DFT results

crystal; symmetry; theory; width of hyperbolic range [eV]; mean interband ε2 from 800 to 2500 nm
Zr4IrZn3; #47; DFT-r2SCAN; 0.00; 37
Tm2Au; #62; DFT-r2SCAN; 0.00; 27
CaAu2Zn9; #141; DFT-r2SCAN; 0.00; 55
YInGe2; P4/mmm; DFT-r2SCAN; 0.00; 44
Y2InS; #160; r2SCAN+rVV10; 0.00; 24
Ca2Pt4Sn3Sb; #115; DFT-r2SCAN; 0.00; 39
Ti6As2O; C2/m; DFT-r2SCAN; 0.00; 36
NiIr2Ga3; P4/mmm; DFT-r2SCAN; 0.00; 30
CoAsTe; #31; DFT-r2SCAN; 0.02; 7.6
Mg4RuGa5; #107; DFT-r2SCAN; 0.00; 43
MgIn2Sn2; P4/mbm; DFT-r2SCAN; 0.00; 72
Zr12In3Ga; P4/mmm; DFT-r2SCAN; 0.00; 50